Q: What does r2SCAN meta-GGA give for the 4H-germanium(0001) surface (space group P6₃/mmc) (13.4 Å thick hydrogen-passivated film)?
A: The ionization energy is 4.45 eV.

Q: What does PET-MAD-S 1.6 (machine-learned potential) give for TiMo (space group P21/m)?
A: The formation energy is -0.13 eV per atom.

Task: estimate the WC result for PbGe (space group F4̄3m).
Answer: density of states within about 0.2 eV of the Fermi level 0.197 states/eV per atom and mean Fermi velocity 8.109 10⁵ m/s

Task: estimate the DFT (PBE) result for ordered AlP₀.₅As₀.₅ (space group R3m).
Answer: electron effective mass 0.33 electron masses

Q: What does PBE0@PBE give for ordered AlP₀.₇₅As₀.₂₅ (space group Pm)?
A: The computed widest gap near the Fermi level is 3.083 eV and the computed gap between filled and empty levels is 3.083 eV.

Q: What does DFT-LDA give for magnesium sulfide (space group P4₂/mnm)?
A: The electron effective mass is 0.26 electron masses.

Q: What does DFT (PBE) give for K₂BiSbO₆ (space group R3)?
A: The volume is 17.1 Å³ per atom.

Task: estimate the DFT-LDA result for the ordered Cd₀.₅Zn₀.₅Sb₂(110) surface (space group F222) (4.6 Å slab).
Answer: electron affinity 3.99 eV

Task: estimate the PBE+D3(BJ) result for a neutral Mo vacancy in TiMoSe4 (space group P-6m2) (24-atom cell).
Answer: density of states within about 0.4 eV of the Fermi level 0.597 states/eV per atom

Q: What does PET-OMat-S (machine-learned potential) give for an As-on-N substitution (AsN) (next to 2 Hf and 4 Zr) in ordered Hf₀.₅Zr₀.₅N (space group P4/mmm) (1 in every 16 substituted)?
A: The substitution energy is 4.83 eV.

Task: estimate the DFT-LDA result for the CoPt(112̄0) surface (space group R3̄m) (8.0 Å slab).
Answer: density of states within about 0.2 eV of the Fermi level 1.315 states/eV per atom, spin polarisation near the Fermi level -61.47 % and largest spin moment on one atom 1.972 μB

Task: estimate the optB88-vdW result for the (110) surface of W4Mo (space group C2/m) (12.7 Å film) (remark: doubtful: it includes the strain energy of another functional's geometry).
Answer: surface energy 3.67 J/m²